DFT results

Within DFT (r2SCAN), the (10-10) surface of rhombohedral Li3Be2(PO4)F4 in No. 146 (remark: may be polar) is found to have a surface formation energy of 0.87 J m⁻².
The (10-11) surface of rhombohedral ScHfMnCo3 in No. 160 was studied in r2SCAN+rVV10, where its surface formation energy equals 2.52 J m⁻².
The (100) surface of orthorhombic CsRb2AuPb2Sn2 in No. 59 was studied in r2SCAN+rVV10, where its surface formation energy equals 0.30 J m⁻².
Within DFT (r2SCAN), the (11-28) surface of hexagonal Sc2BiTe in No. 194 is found to have a surface formation energy of 0.75 J m⁻².
Within r2SCAN+rVV10, the (211) surface of cubic Cu3AsTe4 in No. 215 is found to have a surface formation energy of 0.49 J m⁻².
Within DFT (r2SCAN), the (121) surface of orthorhombic CeReRuB6 in No. 44 is found to have a surface formation energy of 1.88 J m⁻².
The (001) surface of orthorhombic MnCoAl in No. 63 was studied in DFT (r2SCAN), where its surface formation energy equals 2.13 J m⁻².
The (10-1) surface of monoclinic Na4MgWO6 in No. 12 was studied in r2SCAN+rVV10, where its surface formation energy equals 0.93 J m⁻².
The (103) surface of tetragonal Th3IrO4H4 in No. 123 was studied in r2SCAN+rVV10, where its surface formation energy equals 1.19 J m⁻².
Within DFT (r2SCAN), the (210) surface of antifluorite Rh2As is found to have a surface formation energy of 1.77 J m⁻².
Within DFT (r2SCAN), the (101) surface of orthorhombic Cs3SI in No. 62 (remark: perhaps lowered by a distortion) is found to have a surface formation energy of 0.19 J m⁻².
Within DFT (r2SCAN), the (140) surface of orthorhombic V3FeNi2Si3 in No. 38 is found to have a surface formation energy of 2.38 J m⁻².